CePtPO (P4/nmm), at 16 GPa | DFT (PBEsol) | mean atomic volume: 14.2 A^3/atom
trigonal NbMo$_5$N$_3$ (P3m1, #156) | optB86b-vdW | density of states within about 0.2 eV of the Fermi energy: 0.558 states/eV per atom
cubic K$_2$ZrTaS$_6$ (Fm-3m, #225) | rSCAN | density of states within about 0.2 eV of the Fermi energy: 0.365 states/eV per atom
rhombohedral Ba$_2$IrAu (R3m, #160), -2.4% biaxial strain in the (0001) plane | DFT-LDA (remark: doubtful: the average over energy may be far from the value at the Fermi level itself, and can even change the other way) | density of states within about 0.2 eV of the Fermi energy: 0.744 states/eV per atom